Simulation summary

A surface N atom (bonded to 2 H and 2 Si; donating 2 H bonds to N; 1.4 Å below the adsorbate-free surface's top heavy atom) beside the adsorbed product of the step N-WCl4* + N2H4 → N-WCl3(NHNH2)* + HCl (earlier: WCl5 binds at N-H and loses Cl as HCl) on β-Si3N4(0001) with 6.0 NH2 and 6.0 NH per nm² (coverage 0.67 per nm²) was studied in r2SCAN on r2SCAN+rVV10 geometries (remark: the product may have lower forms), where its Bader charge of N (ground state) equals -1.85 e and its Bader charge of N (with the core hole, counting its charge) equals -1.55 e. The band of the symmetric C-H stretch of CH2 bonded to two C (one mode per cell) at the reacting site before the step O-Ru(EtCp)* + N2H4 → O-Ru(NHNH2)* + EtCpH (earlier: Ru(EtCp)(dmpd) binds at O-H and loses dmpd as Hdmpd; dmpd = 2,4-dimethylpentadienyl) on α-cristobalite SiO2(101) with 4.9 single silanols per nm² (1.6 nm² cell) was studied in DFT-PBEsol (remark: not checked against measurements; another conformer than in r2SCAN+rVV10), where its infrared intensity (per cell, field normal to the surface) equals 2.6 km/mol. Within r2SCAN on HSE06 geometries, substitutional Sc on the Y site (ScY) in C-type Y2O3 (charge +1, spin 1/2, on the Y site with 6 O at a mean 2.28 Å, about C1 symmetry, nucleus: Sc with 6 O at 2.07 to 2.29 Å, part of the defect, 2.29 Å from the atom with the most spin) (remark: not checked against measurements) is found to have a quadrupole coupling eQVzz/h of ⁴⁵Sc of -22.6 MHz. Within DFT-HSE06, a complex of substitutional N on the O site and substitutional Ta on the Zr site (NO–TaZr) in monoclinic ZrO2 (lowest-energy configuration for each charge state) (remark: the supercell may bias an open shell's anisotropy; not checked against measurements) is found to have a lowest principal value of the elastic dipole (positive if it expands the crystal) (charge -1, Fermi level at the valence band top) of -4.5 eV, a middle principal value of the elastic dipole (positive if it expands the crystal) (charge -1, Fermi level at the valence band top) of -2.6 eV and a highest principal value of the elastic dipole (positive if it expands the crystal) (charge -1, Fermi level at the valence band top) of 2.8 eV. the protolytic elimination of HCl from ZrCl4 + HBr to form ZrBrCl3 in the gas phase was studied in PW6B95-D3(BJ)//ωB97X-D3(BJ) (remark: the same calculation in ωB97M-V missed its lab check on transition metals' reaction enthalpies), where its reaction enthalpy at 298 K equals -0.2 kJ/mol. the gas-phase dissociative electron attachment e⁻ + Hf(iPr)(NMe2)3 → Hf(iPr)(NMe2)2 + NMe2⁻ was studied in PBE0-D3(BJ)//ωB97X-D3(BJ) (remark: not checked against measurements), where its thermochemical threshold energy at 0 K equals 3.69 eV. Within rev-vdW-DF2 on r2SCAN+rVV10 geometries, the reaction Zr-O + H2 → Zr-H + H-O of one molecule with one Zr-O bond in amorphous phase of Zr2Al2O7 (attack on the Zr of an ZrO7 unit at one 2.23 Å bond chosen for a low saddle point, leaving O shared by 3 Zr at 87° and 146° to that bond) (remark: not checked against measurements; a learned potential made the glass; other bonds change too; the search is unsure in glasses with a metal) is found to have an energy of the molecule beside the bond before it reacts (relative to the free gas and the empty glass) of 0.72 eV. A C atom (in CO; bonded to O, and to 3 Co of the surface) of the adsorbed product of the step Mo(CO)6 → Mo(CO)5* + CO* on bare (0001)-oriented cobalt surface (1.19 nm⁻² coverage) was studied in PBEsol ΔSCF on r2SCAN+rVV10 geometries (remark: not checked against measurements; the product may have lower forms), where its core-level C 1s binding-energy shift (relative to C bonded to O and Mo in gaseous hexacarbonylmolybdenum, after adding the adsorbate-free surface's work function) equals -2.97 eV. gaseous 1,3-C4F6 (name: hexafluoro-1,3-butadiene) was studied in G0W0@ωB97X-D3(BJ)//ωB97X-D3(BJ), where its binding energy of occupied level 7 (counted from the highest, with levels of like energy grouped) equals 17.3 eV, its binding energy of occupied level 8 (counted from the highest, with levels of like energy grouped) equals 18.6 eV, its binding energy of occupied level 9 (counted from the highest, with levels of like energy grouped) equals 19.1 eV and its binding energy of occupied level 10 (counted from the highest, with levels of like energy grouped) equals 19.5 eV. Within PBE0-D3(BJ) on r2SCAN+rVV10 geometries, one HF molecule in amorphous phase of GeSe2 (guest in the most stable position of one cell, its centre 2.86 Å from the nearest atom of the empty glass, nearest guest–host pair H–Se at 2.14 Å) (remark: not checked against measurements; a learned potential made the glass) is found to have a solution energy (from the free gas, negative if bound) of -0.52 eV. A freestanding 0.77 nm thick membrane with (0001) surface orientation, made of IrAl3 (space group P6_3/mmc) (6 atomic layers, Al termination top and bottom, bulk-truncated d12 = 1.32 Å to the mixed Al/Ir layer, 300 K, I ∥ [11-20]) was studied in RPBE on rescaled r2SCAN geometries (remark: not checked against measurements), where its ballistic conductance per width (Fermi level shifted by -0.2 eV) equals 5.23 G₀/nm, its ballistic conductance per width (Fermi level shifted by -0.1 eV) equals 5.80 G₀/nm, its ballistic conductance per width (Fermi level shifted by +0.1 eV) equals 5.06 G₀/nm and its ballistic conductance per width (Fermi level shifted by +0.2 eV) equals 4.64 G₀/nm. interstitial sulfur just below the silicon-terminated (110) surface of Mo3Si (1.5 S atoms/nm², lowest-energy site within 2.15 Å below the surface) was studied in rev-vdW-DF2 (remark: a host atom moved far off its site; metastable, as a structure with a displaced host atom lies lower), where its vibrational frequency of S in the fixed host (lowest of three modes) equals 165 cm⁻¹, its vibrational frequency of S in the fixed host (middle of three modes) equals 287 cm⁻¹ and its vibrational frequency of S in the fixed host (highest of three modes) equals 462 cm⁻¹. The etch step (*Ge)GeH2F + HF(g) + H2O(g) → *GeH + GeH2F2(g) + H2O(g) (HF breaking the last Ge-Ge back bond, with H2O as the proton's relay) on Ge(111), with one H on each top Ge atom (1.25 nm² cell) was studied in rev-vdW-DF2//r2SCAN+rVV10 (remark: not checked against measurements), where its co-adsorption energy of both molecules before reaction (negative if bound) equals -0.92 eV, its reaction energy (from the separated reactants to the separated products) equals 0.01 eV, its reaction energy (from the separated reactants to the adsorbed products, before desorption) equals -0.44 eV and its desorption energy of both gaseous products equals 0.45 eV. the reaction AlH2(acac)* → AlH(acac)* + H* on Al-terminated Ni2Al3(10-11) (acac: acetylacetonate) was studied in RPBE//rev-vdW-DF2 (remark: a bond is so stretched that an adsorbate may be little more than its pieces), where its activation barrier from the adsorbed reactant equals 0.44 eV. Within HSE06 ΔSCF on r2SCAN geometries, an O atom (neighbours Ga at 1.87 Å (which has 4 O), Ga at 1.87 Å (4 O), Zn at 2.04 Å (4 O), Zn at 2.41 Å (4 O); 3.22 Å from the defect) at an O vacancy holding one H (charge -1; as H on metal; the missing O was bonded to 1 Ga and 2 Zn; nearest metals Zn at 1.5 Å, Zn at 2.1 Å, Ga at 2.7 Å, Ga at 2.9 Å and Ga at 3.4 Å) in non-crystalline Ga-Zn oxide of metal composition Ga:Zn = 1:1 (remark: not checked against measurements; a learned potential made the glass; metals trap two of the electrons; without the cell's charged background, about 0.2 eV higher per unit of positive charge) is found to have a core-level O 1s binding-energy shift (relative to its element's mean in the defect-free film) of 0.30 eV. The reaction Al(C2H5)* + F* + Zn(C2H5)2(g) → Al(C2H5)2* + ZnF(C2H5)(g) at a top Al atom (originally bonded to 6 F) on α-AlF3(01-12) at its sixfold site (1.92 nm² cell) was studied in rev-vdW-DF2//r2SCAN+rVV10 (remark: not checked against measurements; a state may be metastable), where its reaction energy of the ligand's uptake equals 2.03 eV. Within binary-encounter-Bethe (BEB) theory on G0W0 levels//ωB97X-D3(BJ), gaseous SnHCl (name: chlorohydridotin) (remark: not checked against measurements) is found to have a total electron-impact ionization cross section at 70 eV of 8.54 Å², a total electron-impact ionization cross section at 100 eV of 7.83 Å², a total electron-impact ionization cross section at 200 eV of 5.70 Å², a total electron-impact ionization cross section at 500 eV of 3.13 Å² and a total electron-impact ionization cross section at 1000 eV of 1.84 Å². Within r2SCAN+rVV10//rev-vdW-DF2, the F-transfer step from adsorbed SiHF3 to the Pt(111) surface, SiHF3* → SiHF2* + F* (remark: the same calculation in rev-vdW-DF2 missed its lab check; it probably has a faster way to split; DFT didn't follow the whole path) is found to have an activation barrier from the adsorbed reactant of 0.98 eV and an energy of the transition state relative to the gas-phase reactant of 0.64 eV. Within DFT-r2SCAN, bulk GaP (F-43m) in which Se substitutes for 6.25% of the P (N_Se = 1.5×10²¹ cm⁻³) (periodically doped with neutral impurities, r2SCAN cell parameters from before doping, excluding SOC) (remark: not checked against measurements; the sampled k-points may miss some valleys) is found to have a Fermi level above the conduction band edge (undoped host with as many electrons in jellium) of 0.313 eV. Within r2SCAN on HSE06 geometries, Ti on Hf's site next to interstitial H in HfO2 (space group Pca21) (charge +2, spin 1/2, about C1 symmetry, nucleus: Ti with 7 O at 1.89 to 2.43 Å and 1 H at 2.33 Å, part of the defect, 2.07 Å from the atom with the most spin) (remark: the electron may be partly the host's own) is found to have a net spin on the atom (in its Voronoi cell) of -0.038 electrons. A complex of substitutional P on the N site and substitutional S on the N site (PN–SN) in GaN (charge +1, C1 symmetry, local vibrational mode: the 3rd highest of 3, mainly a stretch of Ga-P, in a phonon gap) was studied in DFT-r2SCAN, where its share of the mode's kinetic energy (on the defect's P) equals 0.70, its share of the mode's kinetic energy (on a Ga 2.20 Å from the defect's P) equals 0.15, its share of the mode's kinetic energy (on a Ga 2.18 Å from the defect's P) equals 0.06, its share of the mode's kinetic energy (on a nearby S) equals 0.05 and its angle of the motion from the c axis (for the defect's P) equals 78 degrees. Within PBEsol (partly with r2SCAN force constants) + T-matrix and Boltzmann transport, substitutional Cd on the Si site (CdSi) in zinc-blende GeSi (ordered host, 1×10²⁰ defects per cm³ in charge state -2, at 300 K, within the RTA, excluding free-carrier scattering) (remark: the same calculation in r2SCAN missed its lab check on dopants that give free carriers; the real, disordered material conducts heat much less well) is found to have a phonon frequency (below which 50% of the heat is carried) of 1.2 THz and a phonon mean free path (below which 50% of the heat is carried) of 360 nm. Within DFT-r2SCAN, a complex of a Cu vacancy and H at an interstitial site (V_Cu–H_i) in Cu2O (space group Pn-3m) (charge 0, C3v symmetry, local vibrational mode: the 5th highest of 5, mostly of atoms other than the defect's H, in a phonon gap) (remark: its lab check passed, but had no case like this; may depend on the cell's size and k-points) is found to have a harmonic wavenumber of 453 cm-1 and a harmonic wavenumber (D in place of the defect's H) of 446 cm-1. Within harmonic transition-state theory on r2SCAN+rVV10//rev-vdW-DF2, the reaction SiI2OCH(CH3)2* → CH3CH(CH3)O* + SiI2* on Si/Ti-terminated C54-TiSi2(131) (axes a < b < c) (remark: the same calculation in rev-vdW-DF2 missed its lab check on barriers; further bonds break past the saddle) is found to have a log10 of the forward rate constant in s⁻¹ (200 °C) of 6.5, a log10 of the forward rate constant in s⁻¹ (300 °C) of 7.6, a log10 of the forward rate constant in s⁻¹ (400 °C) of 8.4 and a log10 of the backward rate constant in s⁻¹ (300 °C, per site at unit coverages) of 6.0. Si_2O≡Si dangling bond near the Si(001)/Al2O3 interface (0.6 Å into the Si from interface 2, the lower (001) face of Si against Al2O3, total charge 0, reaction: Si-H → bare Si + H on a nearby anion) was studied in RPBE (remark: one path at one site in one model; the same calculation in HSE06 missed its lab check), where its forward barrier equals 1.85 eV, its reverse barrier equals 0.31 eV and its reaction energy (final less initial state) equals 1.54 eV. Within rev-vdW-DF2, the reaction cyclo[CCHCHCHCH]* → CHCHCHCHC* on Al/Cu-terminated θ-CuAl2(101) (remark: this method missed its lab check) is found to have an activation barrier from the adsorbed reactant of 1.66 eV. the gas-phase ligand exchange MoO2(acac)2 + SiH2Cl2 → MoO2(acac)Cl + SiH2ClOC(CH3)(CHC(CH3)(O)) (acac: acetylacetonate) was studied in PBE0-D3(BJ)//ωB97X-D3(BJ) (remark: not checked against measurements), where its reaction enthalpy at 298 K equals 24.0 kJ/mol. the Sc_Si defect 0.6 Å beneath the Co/Si-terminated (100) surface of CoSi was studied in RPBE on rescaled rev-vdW-DF2 geometries (remark: the same calculation in rev-vdW-DF2 missed its lab check on pure metals; the clean slab may be magnetic), where its substitution energy (Sc taken from solid Sc, Si returned to solid Si) equals 0.08 eV. Within transition-state theory on r2SCAN+rVV10, the reaction As-Se + H2 → As-H + H-Se of one molecule with one As-Se bond in amorphous phase of As2Se3 (for one 2.67 Å As–Se bond chosen for its low-energy transition state, attacked As coordinated by 3 Se, leaving Se by 2 As, As–Se–As angle 108°) (remark: not checked against measurements; a learned potential made the glass; may be several orders of magnitude too high; no tunnelling or back reaction) is found to have a log10 of the rate constant in s⁻¹ (once the molecule is beside the bond, 25 °C) of -2.3 and a log10 of the rate per bond in s⁻¹ (in equilibrium with the gas at 1 bar, 25 °C) of -13.9. Within DFT-HSE06, fluorine substituting for oxygen in amorphous gallium zinc oxide with Ga:Zn = 5:1 (site average) (remark: a learned potential made the glass; not checked against measurements) is found to have a Fermi level, counted upwards from the conduction band minimum, at which the ion takes two electrons and parts into a neutral O vacancy and a distant ion (charge +1) of -0.09 eV. an O vacancy near the SiO2/Si0.75Ge0.25(001) interface, with Si0.75Ge0.25 strained to Si (2.0 Å into the amorphous SiO2 from interface 1, total charge 0, reaction: Si-Si + HCl → Si-Cl + H-Si) was studied in HISS (remark: one path at one site in one model; may include a change elsewhere in the stack; not checked against measurements), where its forward barrier equals 1.14 eV, its reverse barrier equals 2.76 eV and its reaction energy (final less initial state) equals -1.62 eV. a slab model of the orthorhombic Pca21 Hf0.5Zr0.5O2 (100) surface (free-standing, 6 cation layers) (c-axis polar, Hf and Zr planes alternating, (1×2) cell, no adsorbates, 1 Zn substituted for Hf and 1 O vacancy in each 51 Å² cell, dopants in the first cation layer at the face of lower vacuum level before doping) was studied in r2SCAN+rVV10 (remark: not checked against measurements; the k-mesh can miss a band edge), where its ionisation energy (face with the higher vacuum level before doping) equals 7.59 eV, its ionisation energy (face with the lower vacuum level before doping) equals 7.40 eV, its electron affinity (face with the higher vacuum level before doping) equals 3.50 eV, its electron affinity (face with the lower vacuum level before doping) equals 3.31 eV and its computed band gap (counting any surface states) equals 4.09 eV.